Simulation summary

r2SCAN gives Cd5 Mg2 Se7 (space group No. 160) a volume of 28 Å³/atom. PET-OMat-S (machine-learned potential) gives Ag1 Co3 Ru1 (space group No. 160) (at 2 GPa) a volume of 13 Å³/atom.